{"formula": "HfxZr1−xSiO4 (x = 0.125)", "sg": "I41/amd", "case": "randomly mixed alloy", "xc": "DFT-HSE06", "computed bandgap energy [eV]": 6.5}
{"formula": "MnRhSi", "sg": "Pnma", "case": "(101) surface plane, MnSi-terminated, with Mn beneath", "xc": "DFT-r2SCAN", "surface formation energy [J/m^2]": 1.7}
{"formula": "hexagonal Na3Bi", "sg": "P63/mmc", "case": "(10-11) surface plane, Na-terminated, with 2 Na beneath, from the bulk band edges", "xc": "r²SCAN+rVV10", "ionization potential [eV]": 2.9}
{"formula": "chalcopyrite In0.5Al0.5As", "case": "(110) surface plane, As-terminated, with InAl beneath, from the bulk band edges", "xc": "DFT-HSE06", "conduction band minimum below the vacuum level [eV]": 3.9}
{"formula": "AuSbO3", "sg": "C2/m", "case": "Er_Sb, at the chemical potentials of the host's decomposition phases", "xc": "r²SCAN with HSE06 band edges", "remark": "further charges may be stable; The perfect crystal gains by a distortion that a defect or a carrier set off in another calculation, so it is probably unstable at 0 K, and these numbers are for the undistorted form", "formation energy in the -2 charge state with the Fermi level at the valence band maximum [eV]": 3.06}
{"formula": "ordered CdTe0.5Se0.5", "sg": "P3m1", "case": "(11-20) surface plane, Cd2TeSe-terminated, with Cd2TeSe beneath", "xc": "r²SCAN+rVV10", "mean in-plane tensile surface stress [N/m]": 0.3}
{"formula": "Sr3Si2As4", "sg": "C2/c", "case": "C_As, 8f (0.25, 0.2, 0.28), growth conditions giving the lowest defect formation energy", "xc": "r²SCAN+rVV10 with HSE06 band edges", "remark": "further charges may be stable", "formation energy in the 0 charge state with the Fermi level at the valence band maximum [eV]": 3.27, "formation energy in the -1 charge state with the Fermi level at the valence band maximum [eV]": 3.70}
{"formula": "ordered BaTe0.5Se0.5", "sg": "R-3m", "case": "(10-11) surface plane, terminated by half a plane of Se, with Ba beneath, from the bulk band edges", "xc": "DFT-HSE06", "conduction band minimum below the vacuum level [eV]": 2.8}
{"formula": "filled Re3B-type V3PN", "case": "nitrogen–phosphorus anti-site defect pair, charge: 0", "xc": "DFT-r2SCAN", "E_f (close antisite pair) [eV]": 2.94}
{"formula": "Si2(CN2)N2", "sg": "Aea2", "case": "neutral N vacancy, site 8b at 0.03 0.09 0.06, N-rich", "xc": "DFT-r2SCAN", "unrelaxed E_form [eV]": 4.25, "change in net magnetisation [Bohr magnetons]": 1}
{"formula": "Ta2S", "sg": "Pbcm", "case": "(101) surface plane, terminated by S (out of TaS2), with Ta, Ta, half a plane of Ta2S2, Ta, TaS2, Ta, Ta, TaS (out of TaS2) and Ta beneath", "xc": "DFT-r2SCAN", "surface formation energy [J/m^2]": 1.2}
{"formula": "MnS2", "sg": "Pnnm", "measured": "MnS2 (Pa-3): ordered moment 5 μB (for Mn, 4.2 K)", "xc": "DFT-r2SCAN", "μ_Mn [Bohr magnetons]": 3.49, "μ_S [Bohr magnetons]": -0.28}